Calculated properties

Crystal  Symmetry  System  Method  Remark  N(E) within ~0.2 eV of EF [states/eV per atom]
AgCu8  R-3  (0001) surface, 12.5 Å film  r²SCAN+SOC  doubtful  0.334